## InP, (110) surface slab, about 8 Å thick, with N for the outermost P
PBE results
mean NN distance: 2.289 Å
thickness excluding van der Waals radii: 5.446 Å
substituent–host NN distance in the slab: 2.152 Å

## HfPtS2Se2 (Pm), Sb substituting for Se (next to 2 Hf and 1 Pt), 1 in 8
PBE+D3(BJ) results
substitutional energy: 1.34 eV

## tetragonal Pt3FeNi4 (I4/mmm)
MACE-MPA-0 (machine-learned potential) results
vt (polycrystal): 2.536 km s⁻¹
Debye characteristic temperature from elastic data: 359.0 K

## trigonal Ge2SbAlSe5 (P3m1), nanosheet, 1 layer
HSE06@PBE results
remark: doubtful
ionization potential: 4.84 eV

## orthorhombic ordered Ge0.3Si0.7 (Imm2), arsenic incorporated on the silicon sublattice (site 2 of 4), 14.3% As
PBE results
calculated E_LUMO − E_HOMO: 0.000 eV

## orthorhombic ordered VTa0.5Nb0.5O4 (C222)
PBEsol results
volumetric mass density: 5.822 g/cc
mean NN distance: 1.971 Å
a-axis length: 5.470 Å
b-axis length: 9.604 Å
unit cell dimension c: 5.470 Å
average distance from Nb to its 6 nearest neighbors: 1.980 Å

## bcc Ta(111), 6.6 Å film
LDA results
remark: doubtful: it includes the strain energy of another functional's geometry
surface energy per unit area: 3.08 J m⁻²
measured: Ta (bcc, Im-3m): mean surface energy 2.8 J/m²

## ZnSnN2 (R3m), C substituting for N (next to 3 Sn and 1 Zn), 1 in 14
SevenNet-0 (machine-learned potential) results
substitutional energy: 2.11 eV